DFT results

intermetallic Li3LaAg2Au2 (space group #12) by optPBE-vdW (remark: doubtful: it includes the strain energy of another functional's geometry) → excess enthalpy over a mechanical mixture of R-3m Li3LaAg4 and R-3m Li3LaAu4 -44.06 meV per atom
InAlAsSb (space group R3m), Sn substituting for Sb (next to 1 Al and 3 In), 1 in 8 by r2SCAN+rVV10 → ΔE_sub 0.73 eV
PbSn5Te6 (lead tin telluride) (space group #12), I_Te defect (site 1 of 2), 1 in 18 by DFT-HSE06 (remark: doubtful: the cells may differ in a second way, such as a distortion that only some of them made, so their differences needn't come from the stated change) → calculated largest spacing between adjacent energy levels near the Fermi level 0.411 eV
Ti3MoC4 (titanium molybdenum carbide) (space group #139), (100)-oriented surface, 10.7 Å film by DFT-PBEsol → E_vac − EF 4.01 eV
MoNiB2 (molybdenum nickel boride) (space group #11), (010)-oriented surface, 9.1 Å film by DFT-PBEsol → average DOS within approximately ±0.2 eV of the Fermi level 0.391 states/eV per atom
Sc6RuP2 (scandium ruthenium phosphide) (space group #189), (10-10)-oriented surface, 18.5 Å film by DFT (LDA) → calculated band gap 0.00 eV
intermetallic MnPdNiGa (space group #119), Si_Ga defect, 20% Si by DFT-HSE06 (remark: doubtful: it relaxed to a cell whose proportions differ from the given one's by over 8%) → average DOS within approximately ±0.4 eV of the Fermi level 0.253 states/eV per atom, spin polarization near the Fermi level -0.02 %, net μ_spin per cell 25.12 Bohr magnetons, largest local spin magnetic moment μ_spin 4.263 Bohr magnetons
CsPb2Cl5 (cesium lead chloride) (space group #71) by DFT-PBEsol (remark: without LO-TO splitting) → highest Γ-point phonon frequency 226 1/cm